## Ru1 Ti1 (Pm-3m), O trapped at a vacancy of Ru, vacancy creation plus O insertion beside 1 Ru and 4 Ti, H2O dissociating to supply O and give off H2, removed Ru at the pure element's chemical potential
RPBE on rescaled r²SCAN geometries results
remark: not checked against measurements
solution energy (without zero-point energy): 1.47 eV
solution energy (with zero-point energy from r2SCAN): 1.26 eV

## Pd-doped stepped Ru(10-15) (one dopant atom on the Ru site 0.8 Å below the surface)
rev-vdW-DF2 results
height of Pd above the clean surface's top atoms: -0.59 Å
displacement of Pd from the lattice site: 0.19 Å
distance from Pd to the nearest Ru: 2.68 Å
Bader charge of Pd: -0.27 e
largest displacement of a host atom: 0.05 Å

## surface-hydroxylated m-HfO2(001) (7.6 OH_br/nm²), N atom (in C4H12HfN2; bonded to 2 C and Hf) of the adsorbed product of the step O-H* + O-Hf(NMe2)3* → (O)2Hf(NMe2)2* + HNMe2 (earlier: Hf(NMe2)4 binds at O-H and loses NMe2 as HNMe2), 0.95 nm⁻² coverage
r²SCAN ΔSCF on r²SCAN+rVV10 geometries results
remark: not checked against measurements; the product may have lower forms
core-level N 1s binding-energy shift (relative to N bonded to 2 C and Hf in gaseous Hf(NMe2)4): -0.05 eV
initial-state part of the N 1s shift (relative to N bonded to 2 C and Hf in gaseous Hf(NMe2)4): 0.76 eV
final-state (screening) part of the N 1s shift (relative to N bonded to 2 C and Hf in gaseous Hf(NMe2)4): -0.81 eV

## GaN(0001), with three F for every four top Ga atoms, ligand transfer F* + Hacac → acac* + HF, which hands acac to a top Ga atom (originally bonded to 3 N and 3 F), 1.40 nm² cell
ωB97M-V//r²SCAN+rVV10 results
remark: r2SCAN+rVV10 missed its lab check on barriers; a higher saddle may lie on the way; a more strongly bound state lies off this path; other bonds change too; the barrier may be largely the molecule's release from another site; the polar slab has an unscreened field
overall barrier (largest rise from any state to a later one, desorption included): 1.26 eV